Calculated properties

formula, symmetry, method, volumetric mass density [g/cm³], energy relative to competing phases [meV/atom]
NiSn2O5, Pm, r2SCAN+U+rVV10, 6.78, 102